crystal, space group, system, method, result
molybdenum gallium carbide (Mo2Ga2C), P63/mmc, -, DFT-HSE06, D(E) averaged from about 0.4 eV below to about 0.4 eV above EF 0.310 states/eV per atom; Hill shear modulus 103.2 GPa; Young's modulus E in the Hill approximation 259.1 GPa; elastic stiffness c11 297.8 GPa; elastic stiffness c12 91.30 GPa; elastic stiffness c13 107.5 GPa
(10-11) GeSb2Se2Te2 surface, R-3m, 7.1 Å slab, DFT-r2SCAN, D(E) averaged from about 0.2 eV below to about 0.2 eV above EF 0.365 states/eV per atom